compound & space group & case & theory & remark & result \\
\hline
Sn7Si5 & Cm & - & SevenNet-0 (machine-learned potential) & without LO-TO splitting & top zone-centre optical mode 414 cm⁻¹ \\
HfV$_3$O$_8$ & Immm & - & PET-OMat-S (machine-learned potential) & - & V/N 10.9 A^3/atom \\
Pt$_4$SeS$_7$ & - & atomically thin sheet & GFN1-xTB (tight binding) & - & conduction-band effective mass 0.85 m₀ \\
InWO$_3$ & Pm$\bar{3}$m & initial space group R3c & LDA (VWN) & doubtful & electronic DOS in a window of about ±0.4 eV centered on the Fermi energy 0.240 states/eV per atom \\
BaSn$_2$ & P$\bar{3}$m1 & - & DFT-PBEsol & - & arithmetic mean of the Voigt and Reuss shear moduli 19.20 GPa; Young's modulus E in the Hill approximation 49.04 GPa; elastic constant C$_{11}$ 71.67 GPa; elastic constant C$_{12}$ 25.97 GPa; elastic constant C$_{13}$ 25.31 GPa; elastic constant C$_{33}$ 43.12 GPa \\
SrScFeO$_4$ & P2$_1$2$_1$2$_1$ & - & PBE+U & - & length of lattice vector a 5.956 angstrom; cell parameter along the b axis 6.663 angstrom; length of lattice vector c 10.38 angstrom \\
MgSn$_2$ZnO$_4$ & P4mm & - & rev-vdW-DF2 & - & length of lattice vector a 3.875 angstrom; length of lattice vector c 9.389 angstrom; crystallographic density D$_x$ 4.606 g/cm3; average nearest-neighbor distance 2.064 angstrom \\
NaLi$_2$ & Fd$\bar{3}$m & under 2.5 GPa & DFT-PBEsol & - & V/N 22.0 A^3/atom \\